Simulation summary

At the v2-sregTM level, Pt2GeBi (Pbcm, no. 57) shows a D(E) averaged from about 0.4 eV below to about 0.4 eV above EF of 0.451 states/eV per atom. According to vdW-DF-cx, Ti substituting for Sc (8-fold site) in Sc5Si3 (P63/mcm) (1 in 30) has a D(E) averaged from about 0.4 eV below to about 0.4 eV above EF of 0.725 states/eV per atom.